NbMoS2Se2 [P3m1, trigonal], point defect V_Se^0 (next to 3 Nb), 24-atom cell
functional: r2SCAN+rVV10
remark: doubtful
electronic density of states near the Fermi level (within about 0.4 eV): 0.213 states/eV per atom

FePtNi6 [P4/mmm, tetragonal], point defect V_Ni^0 (next to 8 Ni and 4 Pt), 32-atom cell
functional: LDA
electronic density of states near the Fermi level (within about 0.4 eV): 1.245 states/eV per atom
spin polarisation near the Fermi level: -45.53 %
net spin magnetic moment per cell: 26.07 μB
maximum spin magnetic moment on a single atom: 2.782 μB

Au3In2Ga4 [P-3m1, trigonal], point defect Zn_Ga (10-fold site), 25% Zn
functional: PBE
electronic density of states near the Fermi level (within about 0.4 eV): 0.324 states/eV per atom

Cu3Sn [P6_3/mmc, hexagonal], point defect In_Sn, 1 in 6
functional: PW91
electronic density of states near the Fermi level (within about 0.4 eV): 0.269 states/eV per atom

TiMoN2 [P-6, hexagonal]
functional: SCAN
electronic density of states near the Fermi level (within about 0.4 eV): 0.282 states/eV per atom

Au4ZnCd3 [R-3m]
functional: AM05
electronic density of states near the Fermi level (within about 0.4 eV): 0.291 states/eV per atom
maximum zone-centre phonon frequency ω_max of the modelled cell: 187.6 cm-1

L12 ScPd3
functional: PBEsol
remark: doubtful
electronic density of states near the Fermi level (within about 0.4 eV): 0.534 states/eV per atom

BaAg4Sb2 [R-3m], neutral Ag vacancy (7-fold site), 28-atom cell
functional: PBEsol
electronic density of states near the Fermi level (within about 0.4 eV): 0.209 states/eV per atom

TiTaNb2N4 [P3m1, trigonal], under +1.5% of biaxial strain in the (0001) plane
functional: PBEsol
electronic density of states near the Fermi level (within about 0.4 eV): 0.317 states/eV per atom

CSi4 [C2/m, monoclinic]
functional: GFN1-xTB (tight binding)
electronic density of states near the Fermi level (within about 0.4 eV): 0.091 states/eV per atom

TaW3S6Te2 [P3m1, trigonal], point defect Te_S^0 (site 3 of 6), 36-atom cell
functional: PBE
electronic density of states near the Fermi level (within about 0.4 eV): 0.236 states/eV per atom

Fe5Pt2Ni3 [P4/mmm, tetragonal], point defect Ru_Fe (next to 4 Fe and 8 Pt), 20% Ru
functional: r2SCAN+rVV10
electronic density of states near the Fermi level (within about 0.4 eV): 0.785 states/eV per atom
spin polarisation near the Fermi level: -36.27 %
net spin magnetic moment per cell: 14.81 μB
maximum spin magnetic moment on a single atom: 3.049 μB

HfZr3CN3 [Amm2, orthorhombic]
functional: r2SCAN
electronic density of states near the Fermi level (within about 0.4 eV): 0.264 states/eV per atom

NaPt3B [P6/mmm, hexagonal], point defect V_Na^0 (14-fold site), 30-atom cell
functional: PBEsol
electronic density of states near the Fermi level (within about 0.4 eV): 0.296 states/eV per atom

TaSTe [I-4m2, tetragonal], point defect V_Te^0, 24-atom cell
functional: PBE
remark: doubtful
electronic density of states near the Fermi level (within about 0.4 eV): 0.503 states/eV per atom

C15 NbCo2, point defect Ti_Nb, 1 in 8
functional: PBE
electronic density of states near the Fermi level (within about 0.4 eV): 1.569 states/eV per atom
spin polarisation near the Fermi level: -8.31 %
net spin magnetic moment per cell: 4.62 μB
maximum spin magnetic moment on a single atom: 0.335 μB

TiCoPd3Si10 [Cm, monoclinic]
functional: PBE
remark: doubtful: the average over energy may be far from the value at the Fermi level itself, and can even change the other way
electronic density of states near the Fermi level (within about 0.4 eV): 0.423 states/eV per atom

Ta3WN4 [P-6m2, hexagonal]
functional: LDA
electronic density of states near the Fermi level (within about 0.4 eV): 0.255 states/eV per atom

Ru3Ga4 [P-1, triclinic], point defect Al_Ga (6-fold site), under -0.5% of biaxial strain in the (100) plane, 1 in 20
functional: r2SCAN
electronic density of states near the Fermi level (within about 0.4 eV): 0.669 states/eV per atom

Fe [Fm-3m, cubic]
functional: PBEsol
electronic density of states near the Fermi level (within about 0.4 eV): 1.616 states/eV per atom
maximum spin magnetic moment on a single atom: 0.003 μB
measured: Fe (fcc, Fm-3m): ordered moment = 0.7 μB (for Fe, metastable fcc phase)

TaNb2N3 [P21/m]
functional: PW91
electronic density of states near the Fermi level (within about 0.4 eV): 0.408 states/eV per atom

LaAl2Ge2 [P-3m1, trigonal], under -1.5% of biaxial strain in the (0001) plane
functional: PBE+D3
electronic density of states near the Fermi level (within about 0.4 eV): 0.339 states/eV per atom

C15 TaV2 [Fd-3m, cubic]
functional: PBEsol
electronic density of states near the Fermi level (within about 0.4 eV): 1.321 states/eV per atom

TiTaAl6 [P4/mmm, tetragonal], point defect V_Al^0 (next to 8 Al and 4 Ta), 32-atom cell
functional: LDA
electronic density of states near the Fermi level (within about 0.4 eV): 0.442 states/eV per atom

HfZrCN [P3m1, trigonal], point defect V_N^0, 36-atom cell
functional: PBEsol
electronic density of states near the Fermi level (within about 0.4 eV): 0.292 states/eV per atom

Ag5CuSn2 [Pm], Cd substituting for Sn (site 4 of 4), 25% Cd
functional: PBE+D3(BJ)
electronic density of states near the Fermi level (within about 0.4 eV): 0.295 states/eV per atom

NbSe4 [P4/mcc, tetragonal]
functional: PBE
electronic density of states near the Fermi level (within about 0.4 eV): 0.273 states/eV per atom

MoNbS4 [P-6m2]
functional: GFN1-xTB (tight binding)
electronic density of states near the Fermi level (within about 0.4 eV): 0.469 states/eV per atom

GaAs [P6_3/mmc, hexagonal], (11-20) surface plane, 3.8 Å film
functional: PBE
remark: doubtful
electronic density of states near the Fermi level (within about 0.4 eV): 0.483 states/eV per atom

CaCu5-type SrPt5
functional: PBEsol
electronic density of states near the Fermi level (within about 0.4 eV): 0.669 states/eV per atom

Hf3ZrNb4N8 [P-6m2, hexagonal], point defect Hf_Nb^0 (site 2 of 2), 32-atom cell
functional: r2SCAN+SOC
electronic density of states near the Fermi level (within about 0.4 eV): 0.350 states/eV per atom

NbWCo4 [F-43m], neutral W-on-Nb antisite, 24-atom cell
functional: PBEsol
electronic density of states near the Fermi level (within about 0.4 eV): 1.557 states/eV per atom
spin polarisation near the Fermi level: -4.74 %
maximum spin magnetic moment on a single atom: 0.198 μB